| formula | space group | functional | result | measured |
|---|---|---|---|---|
| MoSe2 | P31m | DFT (r2SCAN) | high-frequency relative permittivity 23.46 | MoSe2 (2H, P63/mmc): electronic permittivity 17.1 (in the basal plane, infrared reflectivity) |
| Zn<sub>2</sub>(TeO<sub>3</sub>)Cl<sub>2</sub> | Pccn, no. 56 | DFT (r2SCAN) | high-frequency relative permittivity 3.35 | - |
| LiTaF6 | R-3 | DFT (r2SCAN) | high-frequency relative permittivity 2.13; lowest optical phonon frequency at Γ 80 cm-1; highest Γ-point phonon frequency including LO–TO splitting 703 cm-1 | - |
| NaSbTe2 | R-3m | DFT (r2SCAN) | high-frequency relative permittivity 14.18 | - |
| LiClO<sub>2</sub> | C2/m, no. 12 | DFT (r2SCAN) | high-frequency relative permittivity 2.46 | - |
| Tl2SnSb2S6 | P-3 | DFT (r2SCAN) | high-frequency relative permittivity 7.81 | - |
| Cs2K5O2I3 | I4/mmm | DFT (r2SCAN) | high-frequency relative permittivity 2.96 | - |
| Rb3Au3P2 | R-3m | DFT (r2SCAN) | high-frequency relative permittivity 6.80 | - |
| YPaO<sub>4</sub> | I4<sub>1</sub>/amd, no. 141 | DFT (r2SCAN) | high-frequency relative permittivity 5.01; lowest optical phonon frequency at Γ 137 cm-1; highest Γ-point phonon frequency including LO–TO splitting 664 cm-1 | - |
| wurtzite LiF | - | DFT (r2SCAN) | high-frequency relative permittivity 1.83; lowest optical phonon frequency at Γ 152 cm-1; highest Γ-point phonon frequency including LO–TO splitting 691 cm-1; average frequency ω<sub>avg</sub> of the polar lattice vibrations 445 cm-1 | LiF (Fm-3m): electronic permittivity 1.91 |
| KAsF<sub>6</sub> | R-3, no. 148 | DFT (r2SCAN) | high-frequency relative permittivity 2.01 | - |
| K3Sc2V3O12 | Ia-3d | DFT (r2SCAN) | high-frequency relative permittivity 3.77; lowest optical phonon frequency 77 cm-1; highest Γ-point phonon frequency including LO–TO splitting 932 cm-1; wavenumber span over which the real part of the dielectric function ε<sub>1</sub> is negative, within 770 to 1250 cm⁻¹ 138 cm-1 | - |
| layered perovskite Nd<sub>2</sub>Ti<sub>2</sub>O<sub>7</sub> | - | DFT-PBEsol | high-frequency relative permittivity 5.60; lowest optical phonon frequency at Γ 61 cm-1; highest Γ-point phonon frequency including LO–TO splitting 830 cm-1; average frequency ω<sub>avg</sub> of the polar lattice vibrations 144 cm-1 | - |
| KBiF₆ | P4₂/mcm, #132 | DFT (r2SCAN) | high-frequency relative permittivity 2.06; lowest optical phonon frequency at Γ -30 cm-1; highest Γ-point phonon frequency including LO–TO splitting 592 cm-1 | - |
| LiRaLaCl<sub>6</sub> | P3, no. 143 | DFT (r2SCAN) | high-frequency relative permittivity 3.30 | - |
| BaCd2P2 | P-3m1 | DFT (r2SCAN) | high-frequency relative permittivity 10.14 | - |
| HgGaBSe<sub>4</sub> | Pc, no. 7 | DFT (r2SCAN) | high-frequency relative permittivity 8.23 | - |
| CsHgScSe3 | P21/m | DFT (r2SCAN) | high-frequency relative permittivity 6.32 | - |
| Ra<sub>2</sub>MgF<sub>6</sub> | Fm-3m, no. 225 | hybrid DFT (HSE06) | high-frequency relative permittivity 2.35; lowest optical phonon frequency at Γ -49 cm-1; highest Γ-point phonon frequency including LO–TO splitting 535 cm-1 | - |
| simmonsite (Na<sub>2</sub>LiAlF<sub>6</sub>) | - | DFT (r2SCAN) | high-frequency relative permittivity 1.90; lowest optical phonon frequency 95 cm-1; highest Γ-point phonon frequency including LO–TO splitting 699 cm-1 | - |
| Li<sub>2</sub>ZrTe<sub>3</sub> | C2/m, no. 12 | DFT (r2SCAN) | high-frequency relative permittivity 10.80; lowest optical phonon frequency 40 cm-1; highest Γ-point phonon frequency including LO–TO splitting 280 cm-1; maximum refractive index n over all polarization directions 3.47; largest principal Born effective charge of Zr 7.10 e | - |
| CaSn<sub>2</sub>N<sub>2</sub> | P-3m1, no. 164 | DFT (r2SCAN) | high-frequency relative permittivity 9.32 | - |
| monoclinic AlNbO<sub>4</sub> | - | DFT (r2SCAN) | high-frequency relative permittivity 3.90; lowest optical phonon frequency at Γ 125 cm-1; highest Γ-point phonon frequency including LO–TO splitting 1041 cm-1; average frequency ω<sub>avg</sub> of the polar lattice vibrations 357 cm-1 | - |
| WO<sub>2</sub>Br<sub>2</sub> | Cc, no. 9 | DFT (r2SCAN) | high-frequency relative permittivity 5.27 | - |